Simulation summary

## C-type Y₂O₃, Cu replacing Y (CuY), charge -1, spin 1/2, on the Y site with 6 O at a mean 2.28 Å, about C1 symmetry, nucleus: Y with 6 O at 2.24 to 2.37 Å, 3.33 Å from the atom with the most spin
r2SCAN on HSE06 geometries results
remark: hardly checked against measurements for such a metal; the isotropic part lacks core polarization
isotropic hyperfine constant a of yttrium-89: 1.50 MHz
A_dip(⁸⁹Y) (A∥ = A_iso + 2A_dip): -0.25 MHz

## monoclinic HfO2 (space group P21/c), N on O's site next to Y on Hf's site, charge +3, spin 1/2, on the O site with 3 Hf at a mean 2.08 Å, about C1 symmetry, nucleus: Y with 6 O at 2.11 to 2.30 Å and 1 N at 2.95 Å, part of the defect, 2.95 Å from the atom with the most spin
PBEsol on HSE06 geometries results
remark: the isotropic part lacks core polarization
isotropic hyperfine constant a of yttrium-89: 0.85 MHz
A_dip(⁸⁹Y) (A∥ = A_iso + 2A_dip): -0.12 MHz